First-principles data

clean copper (100) surface, ordered monolayer of the thiol C4H10S (R-SH → RS* + ½ H2, R = butyl) by r2SCAN+rVV10 on rev-vdW-DF2 geometries (remark: not checked against measurements; without the metal adatoms that real thiolates bind; a small difference, which magnifies errors) => grafting energy per additional molecule between grafting densities of 3.94 and 4.51 nm⁻² (negative = favourable) -1.8 eV, grafting energy per additional molecule between grafting densities of 4.51 and 5.26 nm⁻² (negative = favourable) -1.7 eV
a-HfO2 (6.7 OH/nm²), inhibitor layer of 1,2-ethanedithiol (bound by ethanedithiol + OH* → C2H5S2* + H2O), 1.19 nm² periodic slab model by rev-vdW-DF2//r2SCAN+rVV10 (remark: r2SCAN+rVV10 missed its lab check on layers' densities and losses; one patch of a glass that a learned potential made; the full layer is unfavourable at 200 °C and 100 Pa) => coverage-dependent reaction energy per added molecule (2.5 to 3.3 molecules per nm²) 0.22 eV, coverage-dependent reaction energy per added molecule (3.3 to 4.2 molecules per nm²) 0.79 eV
pristine W(110), inhibitor layer of pyridine (bound by pyridine → C5H4N* + ½ H2), 1.48 nm² periodic slab model by r2SCAN+rVV10 (remark: this method missed its lab check on layers' densities and losses) => coverage-dependent reaction energy per added molecule (0 to 0.7 molecules per nm²) -2.52 eV, coverage-dependent reaction energy per added molecule (0.7 to 1.3 molecules per nm²) -2.52 eV, coverage-dependent reaction energy per added molecule (1.3 to 2 molecules per nm²) -2.47 eV, coverage-dependent reaction energy per added molecule (2 to 2.7 molecules per nm²) -2.09 eV, coverage-dependent reaction energy per added molecule (2.7 to 3.4 molecules per nm²) -1.42 eV, coverage-dependent reaction energy per added molecule (3.4 to 4 molecules per nm²) -1.09 eV
low-cristobalite SiO2(101) with single (non-geminal) silanols at an areal density of 4.9 nm⁻², ordered monolayer of the silanetriol C11H26O4Si (O-H* + R-Si(OH)3 → O-Si(OH)2R* + H2O, R = 11-hydroxyundecyl) by r2SCAN+rVV10 on rev-vdW-DF2 geometries (remark: not checked against measurements; the silanes aren't cross-linked; a small difference, which magnifies errors) => grafting energy per additional molecule between grafting densities of 2.45 and 4.90 nm⁻² (negative = favourable) -1.8 eV